Q: What does harmonic transition-state theory on RPBE//rev-vdW-DF2 give for the elementary step *N$_{2}$H$_{4}$ → *NH$_{2}$NH + *H on Ir(111) in the presence of 1.9 adsorbed MeCp per nm² (A = 1.61 nm²) (remark: any barrier to entering the layer is left out)?
A: The log10 of the unblocked reaction probability per gas-surface encounter at 300 °C (no blocking by the layer) is -8.3.

Q: What does harmonic transition-state theory on r2SCAN+rVV10//rev-vdW-DF2 give for N$_{2}$H$_{4}$(ads) → 2 NH$_{2}$(ads) on Rh(111) with 6.0 preadsorbed Cl atoms per nm² (A = 1.01 nm²) (remark: the same calculation in rev-vdW-DF2 missed its lab check on clean surfaces' barriers; the barrier may be too low, as DFT didn't follow the whole path; any barrier to entering the layer is left out; the slab's lower magnetic state isn't used)?
A: The log10 of the unblocked reaction probability per gas-surface encounter at 300 °C (no blocking by the layer) is 0.0.

Q: What does harmonic transition-state theory on RPBE//rev-vdW-DF2 give for the reaction Ru(tmm)(CO)3* → Ru(CO)3* + tmm* on Ru(0001) precovered with 3.8 NH per nm² (1.59 nm² cell, tmm: trimethylenemethane) (remark: the barrier may be too high, as the path starts above the reactants' lowest state; DFT didn't follow the whole path; may be too fast, as any rise to the separated fragments isn't counted)?
A: The log10 of the unblocked reaction probability per gas-surface encounter at 300 °C (no blocking by the layer) is -9.3.

Task: estimate the harmonic transition-state theory on RPBE//rev-vdW-DF2 result for the reaction Mo(C6H6)2* → Mo(cyclo[CCHCHCHCHCH])(C6H6)* + H* on Mo(110) precovered with 11.4 H per nm² (A = 1.75 nm²) (remark: the barrier may be too high, as the path starts above the reactants' lowest state; any barrier to entering the layer is left out; may be too fast, as any rise to the separated fragments isn't counted).
Answer: log10 of the unblocked reaction probability per gas-surface encounter at 300 °C (no blocking by the layer) -9.8